With GGA-PBEsol, we obtain for B1 In1 N2 (R3m) an electron band mass of 0.17 m0. With rev-vdW-DF2, we obtain for the copper tin oxide CuSn3O4 (P4mm) ((001) biaxial strain, ε = -2%) an electronic density of states near the Fermi level (within about 0.4 eV) of 0.186 states/eV per atom, an E_strained − E_unstrained of 8.617 meV atom⁻¹ and a ⟨σ∥⟩ (tension positive) of -4.118 GPa. Calculations on PtAuAs2 (P-3m1) with DFT-LDA yield an E_form of -0.01 eV/atom. With r2SCAN+SOC, we obtain for intermetallic CrIn (Fd-3m) an electronic density of states near the Fermi level (within about 0.2 eV) of 0.455 states/eV per atom, a maximum local spin moment of 3.912 Bohr magnetons and a maximum absolute local orbital moment of 0.010 Bohr magnetons. Calculations on S2 Sc6 Se2 Te5 (C2/m) (at 1 GPa) with r2SCAN+D3(BJ) yield a theoretical lowest direct band-gap energy E_dir of 0.910 eV. Calculations on OsSn2 (I4/mcm) (-3% uniaxial strain along [100]) with r²SCAN yield a c of 5.818 Å, a D_calc of 12.12 g cm⁻³, an average nearest-neighbor distance of 2.779 Å, a shortest Os nearest-neighbour distance of 2.779 Å, a maximum first-shell Os–neighbour separation r_max of 2.909 Å and an average transverse strain of 0.859 %. Calculations on As5 Ga6 In1 Sb2 (Imm2) with PET-MAD-S 1.6 (machine-learned potential) yield a cell volume per atom of 25.3 Å³ per atom. Calculations on Co4Pd4Pt5 (I4/m) with vdW-DF-cx+SOC yield a net spin moment of 0.80 μ_B/atom.